Calculated properties

* Fe<sub>4</sub>Ir intermetallic (space group #87): HSE06 (remark: doubtful: it includes the strain energy of another functional's geometry) heat of formation -0.2 eV atom⁻¹
* MgSn7O8 (space group Amm2): sX-LDA calculated bandgap 1.1 eV